1. K3SbO4 (#13): r²SCAN elastic shear modulus 21 GPa, elastic modulus 57 GPa
2. Ba3NbO6 (#1): r²SCAN elastic shear modulus 29 GPa, elastic modulus 78 GPa
3. UFe2Si2 (#139): r²SCAN elastic shear modulus 37 GPa, elastic modulus 100 GPa
4. ordered Ta0.25Nb0.75C (#65): r²SCAN elastic shear modulus 219 GPa, elastic modulus 535 GPa